Computed values

## clean NiSi(010) (Pnma setting, b the shortest axis), surface Ni atom (bonded to 4 Si, and to C of the adsorbate; 0.1 Å above the adsorbate-free surface's top heavy atom) beside intact adsorbed CpH, adsorbed at a surface density of 0.89 × 10¹⁴ per cm²
PBEsol ΔSCF on r²SCAN+rVV10 geometries results
remark: its lab check passed, but had no case like this; the thin slab distorts; the surface is metastable, as it has a lower form
Ni 2p3/2 core-level shift with respect to the substrate line: -0.78 eV